Calculated properties

Cs4HgTeF4 (P3m1) by rev-vdW-DF2 → density 5.27 g/cm3, energy relative to the most stable decomposition products 45 meV/atom
Na2LiAlH6 (Fm-3m) by r2SCAN → magnetic moment 0.00 μ_B/atom